compound, case, functional, e²qQ/h of ²⁷Al [MHz], net spin within the atom's Voronoi cell [electrons]
wurtzite AlN, "complex formed by a N interstitial and Sc on the Al site, charge +1, spin 1, about Cs symmetry, nucleus: Al with 4 N at 1.86 to 1.94 Å, 4.41 Å from the atom with the most spin", DD-PBE0 on HSE06 geometries, -4.46, 0.003